DFT results

BiSb$_{7}$ (R3m)
functional: LDA
remark: doubtful: it includes the strain energy of another functional's geometry
mixing enthalpy (reference states: Bi and Sb, both in space group R-3m): 4.184 meV/atom